1. CdSi2 (space group P-3m1): DFT-r2SCAN mean density of states in a window of roughly ±0.2 eV centred on EF 0.214 states/eV per atom, Fermi-surface average of vF 11.65 10⁵ m/s, direction-averaged ωp 6.332 eV, in-plane Drude plasma frequency 6.215 eV, c-axis Drude plasma frequency 6.558 eV, direction-averaged resistivity scaling figure of merit (ρ0λ) 15.23 10⁻¹⁶ Ω m²